We ran r2SCAN on BaRh5Si3 in Cmcm and found that its V_zz(Ba) is 5.21 ×10²¹ V/m², its barium electric field gradient (EFG) asymmetry parameter is 0.65, its magnitude of the Ba quadrupole coupling constant is 29.7 MHz and its highest nuclear quadrupole resonance frequency of barium is 15.9 MHz. We ran r2SCAN+rVV10 on BaGa2UCl8 in Pmmm and found that its V_zz(Ba) is 4.55 ×10²¹ V/m², its barium electric field gradient (EFG) asymmetry parameter is 0.89, its magnitude of the Ba quadrupole coupling constant is 25.9 MHz, its highest nuclear quadrupole resonance frequency of barium is 14.6 MHz, its V_zz(Ga) is 1.75 ×10²¹ V/m² and its gallium electric field gradient (EFG) asymmetry parameter is 0.68. We ran r2SCAN on Ag2GaAl2 in P-3m1 and found that its V_zz(Ga) is -2.81 ×10²¹ V/m², its gallium electric field gradient (EFG) asymmetry parameter is 0.00, its magnitude of the Ga quadrupole coupling constant is 11.6 MHz, its highest nuclear quadrupole resonance frequency of gallium is 5.80 MHz, its V_zz(Al) is -1.08 ×10²¹ V/m² and its aluminum electric field gradient (EFG) asymmetry parameter is 0.00. When Ac2CdN2Br2 in C2/m is calculated with r2SCAN+rVV10, the V_zz(Cd) is -39.1 ×10²¹ V/m², the cadmium electric field gradient (EFG) asymmetry parameter is 0.03, the V_zz(Ac) is 32.0 ×10²¹ V/m², the actinium electric field gradient (EFG) asymmetry parameter is 0.65, the V_zz(N) is 4.73 ×10²¹ V/m² and the nitrogen electric field gradient (EFG) asymmetry parameter is 0.03. When Sr2Ni2Ge in C2/c is calculated with r2SCAN, the V_zz(Sr) is 7.04 ×10²¹ V/m², the strontium electric field gradient (EFG) asymmetry parameter is 0.89, the magnitude of the Sr quadrupole coupling constant is 51.9 MHz, the highest nuclear quadrupole resonance frequency of strontium is 8.07 MHz, the V_zz(Ni) is 3.39 ×10²¹ V/m² and the nickel electric field gradient (EFG) asymmetry parameter is 0.34. We ran r2SCAN on Ca2ZnGa7 in P-4m2 and found that its V_zz(Ca) is 0.95 ×10²¹ V/m², its calcium electric field gradient (EFG) asymmetry parameter is 0.50, its magnitude of the Ca quadrupole coupling constant is 0.934 MHz, its highest nuclear quadrupole resonance frequency of calcium is 0.195 MHz, its V_zz(Zn) is -4.11 ×10²¹ V/m² and its zinc electric field gradient (EFG) asymmetry parameter is 0.00. When ZnSn3(P2O7)2 in P21/c is calculated with r2SCAN, the V_zz(Zn) is -15.0 ×10²¹ V/m², the zinc electric field gradient (EFG) asymmetry parameter is 0.49, the magnitude of the Zn quadrupole coupling constant is 44.2 MHz and the highest nuclear quadrupole resonance frequency of zinc is 12.7 MHz. We ran r2SCAN+U on RbNiCr2O8 in P-3 and found that its V_zz(Rb) is 1.87 ×10²¹ V/m², its rubidium electric field gradient (EFG) asymmetry parameter is 0.10, its magnitude of the Rb quadrupole coupling constant is 6.05 MHz, its highest nuclear quadrupole resonance frequency of rubidium is 3.03 MHz, its V_zz(Ni) is -4.82 ×10²¹ V/m² and its nickel electric field gradient (EFG) asymmetry parameter is 0.06. When Ba2ScCl7 in P21/c is calculated with r2SCAN+rVV10, the V_zz(Sc) is -1.52 ×10²¹ V/m², the scandium electric field gradient (EFG) asymmetry parameter is 0.77, the magnitude of the Sc quadrupole coupling constant is 8.10 MHz and the highest nuclear quadrupole resonance frequency of scandium is 1.63 MHz. We ran r2SCAN+rVV10 on As2TeSe2 in C2/m and found that its V_zz(Te) is -46.6 ×10²¹ V/m² and its tellurium electric field gradient (EFG) asymmetry parameter is 0.33. When C12H16I3KMnO15 in P1 is calculated with r2SCAN+U+rVV10, the V_zz(K) is -2.49 ×10²¹ V/m², the potassium electric field gradient (EFG) asymmetry parameter is 0.63, the magnitude of the K quadrupole coupling constant is 3.63 MHz, the highest nuclear quadrupole resonance frequency of potassium is 1.93 MHz, the V_zz(Mn) is -3.09 ×10²¹ V/m² and the manganese electric field gradient (EFG) asymmetry parameter is 0.52. When Ag5AlF8 in I-4 is calculated with r2SCAN, the V_zz(Al) is -0.186 ×10²¹ V/m², the aluminum electric field gradient (EFG) asymmetry parameter is 0.00, the magnitude of the Al quadrupole coupling constant is 0.659 MHz and the highest nuclear quadrupole resonance frequency of aluminum is 0.198 MHz. We ran r2SCAN+rVV10 on CsYGeSe3 in P21/m and found that its V_zz(Ge) is -8.50 ×10²¹ V/m², its germanium electric field gradient (EFG) asymmetry parameter is 0.30, its magnitude of the Ge quadrupole coupling constant is 40.3 MHz and its highest nuclear quadrupole resonance frequency of germanium is 6.67 MHz. We ran r2SCAN on Rb3Rh2IrSe6 in C2/m and found that its V_zz(Rh) is 1.82 ×10²¹ V/m² and its rhodium electric field gradient (EFG) asymmetry parameter is 0.00. We ran r2SCAN on YRuB2 in Pnma and found that its V_zz(Y) is 4.09 ×10²¹ V/m², its yttrium electric field gradient (EFG) asymmetry parameter is 0.46, its V_zz(Ru) is 6.13 ×10²¹ V/m², its ruthenium electric field gradient (EFG) asymmetry parameter is 0.85, its magnitude of the Ru quadrupole coupling constant is 68.2 MHz and its highest nuclear quadrupole resonance frequency of ruthenium is 18.5 MHz. When NaAgSrI4 in Imma is calculated with r2SCAN+rVV10, the V_zz(Sr) is -1.19 ×10²¹ V/m², the strontium electric field gradient (EFG) asymmetry parameter is 0.02, the magnitude of the Sr quadrupole coupling constant is 8.79 MHz and the highest nuclear quadrupole resonance frequency of strontium is 1.47 MHz. When ScTi2Ta in P4/mmm is calculated with r2SCAN, the V_zz(Sc) is -2.49 ×10²¹ V/m², the scandium electric field gradient (EFG) asymmetry parameter is 0.00, the magnitude of the Sc quadrupole coupling constant is 13.2 MHz, the highest nuclear quadrupole resonance frequency of scandium is 2.84 MHz, the V_zz(Ti) is 1.91 ×10²¹ V/m² and the titanium electric field gradient (EFG) asymmetry parameter is 0.00. When Ti6C3ON2 in C2/m is calculated with r2SCAN, the V_zz(O) is -0.35 ×10²¹ V/m², the oxygen electric field gradient (EFG) asymmetry parameter is 0.38, the magnitude of the O quadrupole coupling constant is 0.215 MHz, the highest nuclear quadrupole resonance frequency of oxygen is 0.063 MHz, the V_zz(N) is -0.29 ×10²¹ V/m² and the nitrogen electric field gradient (EFG) asymmetry parameter is 0.87. When BaInNpBr6 in P-31c is calculated with r2SCAN+U, the V_zz(Ba) is 5.31 ×10²¹ V/m², the barium electric field gradient (EFG) asymmetry parameter is 0.00, the magnitude of the Ba quadrupole coupling constant is 30.3 MHz, the highest nuclear quadrupole resonance frequency of barium is 15.2 MHz, the V_zz(In) is 1.20 ×10²¹ V/m² and the indium electric field gradient (EFG) asymmetry parameter is 0.00. We ran r2SCAN+U on lithium manganese silicate in Pnma and found that its V_zz(Li) is 0.069 ×10²¹ V/m², its lithium electric field gradient (EFG) asymmetry parameter is 0.71, its magnitude of the Li quadrupole coupling constant is 0.066 MHz, its highest nuclear quadrupole resonance frequency of lithium is 0.036 MHz, its V_zz(Mn) is -3.75 ×10²¹ V/m² and its manganese electric field gradient (EFG) asymmetry parameter is 0.57. When Pd6Ag5Te in Immm is calculated with r2SCAN, the V_zz(Te) is 4.25 ×10²¹ V/m² and the tellurium electric field gradient (EFG) asymmetry parameter is 0.89. When MgMnVF6 in P42nm is calculated with r2SCAN+U, the V_zz(Mg) is 0.64 ×10²¹ V/m², the magnesium electric field gradient (EFG) asymmetry parameter is 0.39, the magnitude of the Mg quadrupole coupling constant is 3.09 MHz, the highest nuclear quadrupole resonance frequency of magnesium is 0.901 MHz, the V_zz(Mn) is 2.48 ×10²¹ V/m² and the manganese electric field gradient (EFG) asymmetry parameter is 0.08. We ran r2SCAN on YSc2IO8 in Cmmm and found that its V_zz(I) is -4.47 ×10²¹ V/m², its iodine electric field gradient (EFG) asymmetry parameter is 0.78, its magnitude of the I quadrupole coupling constant is 74.4 MHz and its highest nuclear quadrupole resonance frequency of iodine is 20.4 MHz. We ran r2SCAN on CeSmN2 in R-3m and found that its V_zz(N) is 0.16 ×10²¹ V/m², its nitrogen electric field gradient (EFG) asymmetry parameter is 0.00, its magnitude of the N quadrupole coupling constant is 0.079 MHz and its highest nuclear quadrupole resonance frequency of nitrogen is 0.059 MHz.